With DFT-PBEsol, we obtain for In2Ga6AsPSb6 (Imm2, #44) an energy of mixing from InGa3PSb3 and InGa3AsSb3 in the Amm2 structure of 0.354 meV/atom.